Formula	Theory	Result
NH₂NH adsorbed on the Mo(110) surface	rev-vdW-DF2	shortest bond from adsorbate N to surface Mo 2.16 Å; N-H bond length within the adsorbate 1.03 Å; N-N bond length within the adsorbate 1.46 Å
N₂(ads) on β-Mo₂N(001) (Mo/N-term.)	rev-vdW-DF2	shortest bond from adsorbate N to surface Mo 2.08 Å; N-N bond length within the adsorbate 1.32 Å